Computed values

[HSE06] Zn substitutional at the Mo site of freestanding single-layer 2H-MoS2 (remark: not checked against measurements): E^f[D^0] with hcp Zn and bcc Mo as reservoirs = 5.86 eV